Ga(CH₃)₃···CF₃ pre-reaction complex for gas-phase abstraction leading to Ga(CH₂)(CH₃)₂ + CHF₃, doublet / r2SCAN-D4//ωB97X-D3(BJ) (remark: not checked against measurements) / 298 K enthalpy referenced to the isolated reactants: -16.8 kJ mol⁻¹
HCHO* → CH₂* + O* step on an Ru(0001) slab with 1.9 chd per nm² already adsorbed, 1.59 nm² cell, chd: 1,3-cyclohexadiene / r2SCAN+rVV10//rev-vdW-DF2 (remark: the same calculation in rev-vdW-DF2 missed its lab check on clean surfaces' barriers) / activation energy from the adsorbed reactant: 0.93 eV / reverse E_a relative to isolated adsorbed products: 2.22 eV
Mo₂C [Pbcn], molybdenum-site germanium / optB86b-vdW on r2SCAN geometries (remark: not checked against measurements) / defect formation energy of dissolved Ge, chemical potentials fixed by bulk Ge and bulk Mo: 2.81 eV
Al₈SbAs₇ [F-43m], aluminum-site rhodium, an ordered alloy, on the 16e site with 3 As + 1 Sb neighbours at a mean 2.49 Å / DD-RSH-CAM / nearest-neighbour Rh–As distance, charge state -1: 2.39 Å / magnitude of the Rh displacement from its lattice site for defect charge -1: 0.28 Å
reaction Hf(CH3O)(MeCp)2(CH3)* → Hf(CH3O)(MeCp)2* + CH3* on Hf/N-terminated HfN(100) / rev-vdW-DF2 (remark: this method missed its lab check; DFT didn't follow the whole path) / activation energy from the adsorbed reactant: 0.79 eV / apparent activation barrier, referenced to the gas-phase reactant: -1.47 eV
a-In-Ga-O (cation ratio In:Ga = 1:5), O atom (bonded to 1 In and 2 Ga; 2.67 Å from the defect) (the lower in coupling of 2 such) at interstitial H (charge +1; as a hydroxyl; nearest metals Ga at 2.4 Å, Ga at 2.5 Å, In at 2.5 Å, Ga at 2.7 Å and Ga at 3.3 Å) / HSE06 on r2SCAN geometries (remark: such values missed their lab check; a learned potential made the glass) / electric quadrupole coupling constant C_Q of the O-17 nucleus: 6.17 MHz
(101)-oriented α-cristobalite SiO₂ with 2.4 O–TMS and 2.4 OH surface groups per 100 Å², band of the rock of CH3 bonded to Si (mixed with the antisymmetric Si-C stretch of CH3 bonded to Si; motion of the slab's own bonds; the 3rd highest in wavenumber of 3 such; 9 modes per cell), 1.6 nm² cell / r2SCAN+rVV10 (remark: such values missed their lab check in r2SCAN+rVV10; one of several forms of this termination; less sure, as it couples to atoms that were held) / mean harmonic wavenumber weighted by IR intensity: 679 cm^-1 / ν̃_harm with H replaced by ²H: 529 cm^-1
reaction Ni(CH2CHCH2)(Cp)* → Ni(CH2CHCH)(Cp)* + H* on Al/Ni-terminated NiAl(110) precovered with 3.0 (Cp) per nm², 1.64 nm² cell / RPBE//rev-vdW-DF2 (remark: the barrier may be too high, as the path starts above the reactants' lowest state; the clean surface was searched harder than the layer; the clean surface's cell may differ in width) / ΔΔE_TS (covered − clean, each vs. gas phase): 1.29 eV